formula  space group  system  theory  result  measured
β-NaFeO2-type cadmium germanium nitride  -  -  Boltzmann equation in r2SCAN  share of the lattice thermal conductivity that is tunnelling between modes at 300 K by the Boltzmann equation in r2SCAN 0.50 %; ratio of the best direction's lattice thermal conductivity to the worst's at 300 K by the Boltzmann equation in r2SCAN 1.18; lattice thermal conductivity in its worst direction at 300 K by the Boltzmann equation in r2SCAN 23.37 W/(m K); mean width of the phonons, as a share of their frequency, at 300 K by the Boltzmann equation in r2SCAN 0.74 %; mean lattice thermal conductivity at 300 K by the Boltzmann equation in r2SCAN 26.11 W/(m K)  -
BaAg2GeS4  I-42m  -  HSE06  computed least direct gap 2.23 eV; computed band gap with spin-orbit coupling 1.70 eV; density 4.81 g/cm³; energy above competing phases -44 meV/atom  band gap = 2.12 eV (tetragonal), density = 4.93 g/cm³ (tetragonal, calculated from X-ray cell)
Zr5GaSb3  P63/mcm  (11-22) slab  r2SCAN  surface energy 1.40 J/m²  -
ilmenite-type magnesium metagermanate  -  temperature: 300  HSE06+D3  lattice thermal conductivity in its best direction at 300 K by the Boltzmann equation in HSE06 20.99 W/(m K); mean lattice thermal conductivity with one isotope of each element at 300 K by the Boltzmann equation in HSE06 20.22 W/(m K); share of the heat-carrying phonons' scattering that is by four-phonon collisions at 300 K by the Boltzmann equation in HSE06 2.7 %; free path beyond which half of the heat is carried at 300 K by the Boltzmann equation in HSE06 76.9 nm; lattice thermal conductivity along a at 300 K by the Boltzmann equation in HSE06 20.99 W/(m K); lattice thermal conductivity along b at 300 K by the Boltzmann equation in HSE06 20.99 W/(m K)  -
ScAl3N4  Amm2  -  r2SCAN  computed band gap 3.37 eV  -
AsS2  P21  -  strained cells' stresses (r2SCAN+rVV10)  longitudinal modulus, as AMSET was given it 34 GPa  -
Rh2Pt7  C2/m  (100) slab  r2SCAN+rVV10  work function 5.38 eV  -
NaAcS2  I41/amd  -  r2SCAN  density 4.70 g/cm³; energy above competing phases -31 meV/atom; cohesive energy 4.74 eV/atom  -